compound; symmetry; system; functional; result; observed
ordered In0.25Ga0.75As; Pm, monoclinic; at the lattice parameters of InGa3P4; GW (G0W0 from r2SCAN); theoretical band gap 1.52 eV; In0.25Ga0.75As (alloy, F-43m): band gap = 1.18 eV (film, strained on GaAs, optical measurement)
CsKLa2O4; P-6m2, hexagonal; -; r2SCAN meta-GGA; electron effective mass 0.65 m_e; -